Computed values

| Formula | Symmetry | Case | experiment | Method | Result |
|---|---|---|---|---|---|
| CrHf15N8 | Imm2 | - | - | DFT-r2SCAN | ρ 13.00 g/cm³; E_hull (compound itself excluded from the hull) 90 meV per atom; cohesive energy of the solid 6.98 eV/atom; electronic DOS g(EF) 0.39 per eV per atom |
| Cu2 S2 Se2 Sn1 Zn1 | Pmn2_1, no. 31 | - | - | DFT-r2SCAN | formation enthalpy -0.52 eV/atom |
| Ga3 Se4 | P-43m, no. 215 | - | - | r2SCAN+rVV10 | formation enthalpy -0.55 eV/atom |
| Bi1 Pd2 Sn1 | Pmmn, no. 59 | - | - | r2SCAN+rVV10 | modulus of rigidity 26 GPa; elastic modulus 73 GPa |
| Mg36MoIr17 | P4/mmm | no spin | - | DFT-r2SCAN | computed band gap 0.00 eV |
| Al3 Co1 Ta2 | R-3m, no. 166 | - | - | DFT-r2SCAN | ρ 9.49 g/cm³; E_hull (compound itself excluded from the hull) -33 meV per atom; cohesive energy of the solid 5.67 eV/atom; electronic DOS g(EF) 0.34 per eV per atom |
| Mg2 P4 Si1 Sn1 | I-4, no. 82 | - | - | DFT-r2SCAN | ρ 2.90 g/cm³; E_hull (compound itself excluded from the hull) 4 meV per atom; cohesive energy of the solid 3.58 eV/atom |
| Be2 Mg1 Te3 | Cmc2_1, no. 36 | - | - | the study of doping limits (r2SCAN+rVV10, against HSE06's band edges) | p-type Fermi-level pinning energy above the valence-band maximum -0.44 eV; EC − EF at the n-type doping limit 1.05 eV |
| cubic perovskite CsCaCl3 | Pm-3m | - | density 2.9 g/cm³ | r2SCAN+rVV10 | ρ 3.00 g/cm³; E_hull (compound itself excluded from the hull) -19 meV per atom; cohesive energy of the solid 4.06 eV/atom |
| Ag2SnSeS2 | Cmc21 | - | - | the study of doping limits (r2SCAN, against HSE06's band edges) | p-type Fermi-level pinning energy above the valence-band maximum 0.02 eV |
| Zn2FeCr3O8 | R-3m | - | - | DFT-r2SCAN | magnetic moment 0.00 μB/atom |
| Cu1 In4 Li3 Mg8 S16 | Cm, no. 8 | - | - | DFT-r2SCAN | magnetic moment 0.00 μB/atom |
| BiGa15N16 | Im-3m | - | - | r2SCANh | volume 9.8 Å³ per atom |
| In2 O5 Pb1 | Cmcm, no. 63 | (110) surface | - | DFT-r2SCAN | IP 6.64 eV |
| Ge1 I1 O6 Rb1 | P312, no. 149 | - | - | DFT-HSE06 | formation enthalpy -1.03 eV/atom |
| Cd24 Hg7 Rh1 Te32 | P-43m, no. 215 | - | - | r2SCAN+rVV10 | ρ 6.25 g/cm³; E_hull (compound itself excluded from the hull) 37 meV per atom; cohesive energy of the solid 2.33 eV/atom; electronic DOS g(EF) 0.00 per eV per atom |